r²SCAN ΔSCF on r²SCAN+rVV10 geometries run on hydroxylated monoclinic ZrO2(-111), with 4.5 bridging OH per nm², surface Zr atom (bonded to 6 O, and to O of the adsorbate; 1.7 Å below the adsorbate-free surface's top heavy atom) beside reacted BuPO3H2 (split into C4H10O3P (on Zr) and H (on O)), coverage 0.75 per nm² (remark: its lab check passed, but had no case like this; other products may be lower; less sure for a transition metal in a compound) finished: Zr 3d5/2 binding energy shift relative to the substrate peak = 0.11 eV, initial-state component of the Zr 3d5/2 binding energy shift with respect to the substrate line = 0.02 eV, relaxation contribution to the Zr 3d5/2 chemical shift with respect to the substrate peak = 0.09 eV